DFT results

Sr3SnS4 in Pm-3m
functional: PBEsol
remark: without LO-TO splitting
top optical phonon: 225 cm⁻¹

Al2Co3 in R-3m
functional: r²SCAN
net moment: 0.69 μB per atom

InMo3C2 in P63/mmc
functional: AM05
calculated band gap: 0.00 eV

CaGe2S3 in P-3m1
functional: r²SCAN
hole mass (harmonic mean over directions): 0.207 m_e
shear modulus (Hill average): 45.49 GPa
Young's modulus (Hill average): 111.0 GPa
elastic constant C11: 121.0 GPa
elastic constant C12: 30.16 GPa